Calculated properties

LaPdSc2 in P4/mmm by r²SCAN => optical absorption per unit volume of a small spherical particle in water between 400 and 700 nm 19 μm²/μm³, optical absorption per unit volume of a small spherical particle in water between 700 and 1350 nm 4.7 μm²/μm³
BaGa2S6Sn in C2/c, Sn-119 Mossbauer data by r2SCAN+rVV10 => δ(Sn) relative to CaSnO3 or SnO2 1.28 mm/s, Sn quadrupole splitting -0.49 mm/s, electric field gradient V_zz at Sn 5.48 ×10²¹ V/m², EFG asymmetry parameter η at the Sn site 0.69
MgNiPt2 in Cmmm by r²SCAN => abs(C_Q) for Ni 9.35 MHz, highest NQR transition frequency for Ni 4.77 MHz
gamma-brass Au5Cd8 by r²SCAN => mean atomic volume 19.2 Å³ per atom
CuPd4Sb3Y2 in P-4m2 by r²SCAN => lightness in the CIE L*a*b* color space 72, a* 0.00, colour coordinate b* 2, chroma in the CIE L*a*b* colour space 2
CuMn4S8 in F-43m by r²SCAN => unscreened Drude plasma frequency ħω_p 2.18 eV, lowest bulk plasmon energy 20.83 eV, solar absorptance at zero transmittance 59 %, fraction of daylight transmitted by a 10-nm-thick film 36 %, mean imaginary dielectric constant ε₂ due to interband transitions at wavelengths of 800 to 2500 nm 12
Sr2SeBr2F in Ibam by r2SCAN+rVV10 => electric field gradient V_zz at Sr 2.26 ×10²¹ V/m², EFG asymmetry parameter η at the Sr site 0.16, abs(C_Q) for Sr 16.7 MHz, highest NQR transition frequency for Sr 2.77 MHz, electric field gradient V_zz at Se 54.6 ×10²¹ V/m², EFG asymmetry parameter η at the Se site 0.10
C11H12ClN3S2 in P-1 by r2SCAN+SOC => VB spin splitting 0.00 meV, valence-band spin-splitting constant 0.00 eV Å, spin-splitting energy ΔE (CB) 0.00 meV, spin-splitting strength α in the conduction band 0.00 eV Å
NaLiTlSb in F-43m by r²SCAN => ΔH_f -0.43 eV atom⁻¹
PaZrCo2 in Amm2 by r²SCAN => resistivity × MFP, worst axis 18.9 ×10⁻¹⁶ Ω m²
N6Sr5Ti2 in P-1 by r²SCAN => CBM effective mass 0.65 m0
Ca4Pt2Zn3 in C2/m by r²SCAN (remark: metallic, and in good metals electrons carry most of the heat) => Pugh ratio (K/G) 2.02, P-wave velocity V_P 3.62 km s⁻¹, shear-wave speed c_s 1.98 km s⁻¹, mean sound speed 2.21 km s⁻¹, Debye characteristic temperature 229 K, minimum phonon thermal conductivity 0.51 W m⁻¹ K⁻¹